First-principles data

Compound & Symmetry & Case & Method & Result \\
\hline
Ba3AlN3 & P63/m & - & DFT-HSE06 & calculated E_g^dir 1.223 eV \\
anti-ThCr2Si2-type Gd2BiO2 & - & +2% biaxial strain in the (001) plane, other dimensions held & DFT-PBEsol & mean distance to the closest neighbouring atom 2.529 Å; shortest Gd–X distance (X in the first shell) 2.262 Å; distance from gadolinium to the furthest atom in its first coordination sphere 2.262 Å \\
hexagonal AgAlSe2 & P63/mmc & - & r2SCAN+D3(BJ)-ATM & ε_s 9.9 \\
Sc9Hf2Zr & Immm & -1.5% uniaxial strain along [010] & DFT-PBEsol & lowest Γ-point phonon frequency excluding acoustic modes (imaginary reported as negative) 77.44 cm-1 \\